Simulation summary

LDA predicts that tetragonal Ce2ZnNiN (space group No. 123) has a near-Fermi-level density of states (DOS, window half-width ≈ 0.2 eV) of 2.035 states/eV per atom.
OFR2 gives tetragonal Y2BiO2 (space group No. 139) (+3.6% uniaxial deformation along [100], cell otherwise fixed) a near-Fermi-level density of states (DOS, window half-width ≈ 0.2 eV) of 0.134 states/eV per atom.